Simulation summary

Formula  Theory  Remark  Segregation energy from the energetically most favorable site in bulk tungsten (negative if exothermic) [eV]
intergranular diffusion of carbon along the Σ5(310)[001] symmetrical tilt boundary of bcc tungsten  RPBE  the same calculation in r2SCAN missed its lab check  -2.59